Relaxed structures from a DFT study of the aqueous cleavage of the V-O bond of VO(OH)2-OVO(OH)2 (a cluster model of V2O5) by HF; 3 further explicit waters

They can include metastable forms and fragments. Learned potentials proposed many of the starting structures.

An intermediate (1 F, 11 H, 10 O and 2 V atoms, singlet), relaxed in B3LYP-D4 in a continuum of water:
24
pbc="F F F"
O -2.176 -1.976 -1.657
V -1.262 -0.653 -1.703
O -1.232 -0.084 -3.211
O -1.896 0.615 -0.507
O 0.509 -1.07 -1.132
V 2.094 -0.068 -1.301
O 2.731 0.025 0.174
O 0.385 -2.431 0.949
O 1.662 1.417 -1.788
F 3.244 -0.805 -2.445
O -0.118 2.471 -0.094
O -1.039 -0.394 2.009
O 0.977 1.455 1.915
H 0.303 0.762 2.125
H -2.841 0.835 -0.449
H -0.188 -1.806 1.466
H -1.492 -0.045 1.209
H 0.546 2.257 -0.809
H 0.495 -1.715 -0.282
H 1.708 0.967 1.479
H -0.143 -3.235 0.825
H -0.893 1.834 -0.264
H 0.343 2.108 0.794
H -1.718 -0.465 2.698

An intermediate (1 F, 11 H, 10 O and 2 V atoms, singlet), relaxed in B3LYP-D4 in a continuum of water:
24
pbc="F F F"
O -2.696 -0.922 0.186
V -1.509 -0.29 -0.693
O -2.108 0.591 -1.893
O -1.116 1.224 0.557
O 0.468 -0.644 -0.517
V 1.804 -0.655 -1.799
O 1.199 -1.46 -3.071
O 1.264 -0.895 1.891
O 3.102 -1.411 -1.23
F 2.181 1.066 -2.21
O 0.928 2.684 -0.216
O -0.805 0.452 3.104
O -1.298 -2.04 -1.842
H -2.079 -2.257 -2.378
H -1.008 0.979 1.517
H 0.557 -0.495 2.449
H -0.605 1.135 3.765
H 0.657 3.543 -0.577
H 0.787 -0.757 0.46
H -0.535 -2.006 -2.463
H 1.318 -1.825 2.16
H -0.333 1.798 0.284
H 1.386 2.231 -0.95
H -1.557 -0.046 3.465

The products' complex (1 F, 11 H, 10 O and 2 V atoms, singlet), relaxed in B3LYP-D4 in a continuum of water:
24
pbc="F F F"
O -0.534 -1.995 -2.247
V 1.198 -1.505 -2.373
O 2.105 -2.683 -1.837
O 1.607 -1.128 -4.061
O 1.4 -0.08 -1.403
V -0.616 2.411 0.153
O -1.328 2.078 -1.248
O -0.662 0.823 1.219
O -1.465 3.537 0.925
F 1.066 2.974 -0.092
O -1.642 -1.267 0.197
O -1.515 1.026 3.633
O 2.134 0.016 1.095
H 2.323 -0.858 1.47
H 2.254 -1.664 -4.553
H -0.991 0.904 2.185
H -1.885 1.91 3.79
H -1.264 -1.479 -0.69
H -1.058 -0.04 0.79
H -2.593 -1.143 0.049
H -0.797 0.937 4.281
H -0.749 -2.944 -2.246
H 1.771 -0.079 -0.459
H 1.242 0.247 1.421

The products' complex (1 F, 11 H, 10 O and 2 V atoms, singlet), relaxed in B3LYP-D4 in a continuum of water:
24
pbc="F F F"
O 1.256 0.979 0.622
V 0.53 -0.929 1.644
O -0.389 -2.043 2.351
O 0.25 -1.466 -0.251
O 2.049 -1.43 1.797
V -1.298 1.13 -2.179
O -2.471 1.889 -2.972
O -1.804 -0.534 -1.671
O -0.918 1.945 -0.808
F 0.171 0.988 -3.228
O -1.32 0.347 1.449
O 0.685 0.372 3.271
O 2.025 -0.752 -2.041
H 1.503 -0.127 -2.582
H 0.975 -1.224 -0.911
H -0.611 -1.228 -0.692
H -0.173 0.729 3.558
H -1.346 0.963 0.684
H -2.492 -1.024 -2.151
H -2.127 -0.187 1.394
H 1.108 -0.004 4.061
H 1.535 1.654 1.26
H 0.591 1.418 0.043
H 2.272 -1.468 -2.647

The products' complex (1 F, 11 H, 10 O and 2 V atoms, singlet), relaxed in B3LYP-D4 in a continuum of water:
24
pbc="F F F"
O 1.344 0.282 2.127
V 0.404 -1.366 1.461
O 0.515 -2.304 2.746
O -1.058 -2.444 0.498
O 1.579 -1.747 0.42
V -0.202 -0.179 -2.594
O -1.105 -1.331 -1.874
O 1.384 -0.066 -1.754
O -0.944 1.267 -2.476
F 0.051 -0.591 -4.323
O -1.161 -0.034 1.37
O -1.041 2.23 0.073
O 1.712 1.907 0.185
H 1.695 1.288 -0.582
H -0.865 -3.395 0.439
H -1.152 -2.107 -0.446
H -1.714 2.902 0.262
H -1.102 0.862 0.902
H 1.576 -0.774 -1.093
H -2.028 -0.41 1.145
H -1.14 1.985 -0.88
H 0.898 0.764 2.845
H 1.543 0.965 1.378
H 0.812 2.299 0.171

The reactants' complex (1 F, 11 H, 10 O and 2 V atoms, singlet), relaxed in B3LYP-D4 in a continuum of water:
24
pbc="F F F"
O -2.758 -1.464 -1.42
V -1.483 -0.554 -1.273
O -0.105 -1.321 -2.088
O -1.787 1.041 -1.988
O -1.073 -0.348 0.438
V -0.966 -1.153 2.019
O -2.035 -2.305 2.107
O 0.666 -1.845 2.17
O -1.247 0.026 3.301
F 1.266 2.118 2.21
O 0.491 2.687 -1.888
O 2.092 1.556 0.006
O 2.106 -1.157 -0.255
H -0.201 -2.177 -2.543
H -2.64 1.281 -2.389
H 0.786 -2.8 2.318
H 1.416 -1.298 -0.934
H 0.905 2.682 -2.765
H -0.333 2.166 -1.995
H 2.102 0.571 -0.118
H 1.504 1.925 -0.702
H 1.596 1.874 1.28
H 1.681 -1.436 0.58
H -1.986 -0.069 3.928

The reactants' complex (1 F, 11 H, 10 O and 2 V atoms, singlet), relaxed in B3LYP-D4 in a continuum of water:
24
pbc="F F F"
O 0.341 0.737 -3.75
V 0.409 0.219 -2.251
O 1.213 -1.383 -2.206
O 1.342 1.402 -1.345
O -1.204 0.075 -1.598
V -2.383 0.059 -0.211
O -1.905 -1.019 0.931
O -2.431 1.738 0.553
O -3.843 -0.34 -0.752
F -0.777 2.685 2.037
O 1.385 1.233 1.339
O 0.526 -1.181 1.768
O 1.737 -2.688 0.13
H 1.555 -1.786 -3.023
H 1.393 1.315 -0.348
H -3.145 2.35 0.31
H 0.677 1.838 1.664
H -0.445 -1.125 1.46
H -1.487 2.296 1.422
H 2.206 1.507 1.778
H 0.915 -0.251 1.641
H 1.019 -1.82 1.112
H 1.561 -2.285 -0.757
H 1.343 -3.575 0.097
